1. SnGe4O9 (space group C2, no. 5): PBEsol electron effective mass m* 1.16 m_0
2. LaCaSi2 (space group Amm2, no. 38): WC DOS near EF (about ±0.2 eV) 0.658 states/eV per atom, mean Fermi velocity ⟨vF⟩ 2.965 10⁵ m/s
3. CuGdO2 (space group P63/mmc, no. 194), -2% biaxial strain parallel to (0001): PBEsol magnetic moment 1.75 μ_B/atom
4. Al3As2Sb (space group Imm2, no. 44): PBEsol+D3 (remark: doubtful) direction-averaged hole mass mh (harmonic mean) 0.217 m_0
5. Al2La2S (space group C2/m, no. 12): PBEsol+D3(BJ) DOS near EF (about ±0.4 eV) 0.420 states/eV per atom
6. Zr2TiAuN (space group P4/mmm): AM05 magnetic moment 0.12 μ_B/atom
7. ScYGe2 (space group Amm2, no. 38): TPSS mean atomic volume 20.9 Å³ per atom
8. RbScTe2 (space group R-3m), +1% uniaxial strain along [1-100], other dimensions held: PBEsol (remark: doubtful) static k value 16.2
9. ZnCd2SeTe2 (space group P3m1, no. 156): PBEsol (remark: doubtful) lattice thermal conductivity parallel to c (300 K) 4.365 W m-1 K-1
10. Zn2SSe (space group P-4m2): r2SCAN energy relative to the R3m phase -2.61 meV atom⁻¹
11. Al3BP3As (space group Pmm2, no. 25), -1% biaxial strain parallel to (001): PBEsol strain energy Es 1.808 meV atom⁻¹, average in-plane stress (σxx + σyy)/2 (tensile > 0) -1.560 GPa
12. iron dioxide (FeO2) (space group P42nm, no. 102), -0.8% [100] uniaxial strain: r2SCAN (remark: doubtful: so small a gap may close between the k-points) calculated energy gap 0.09 eV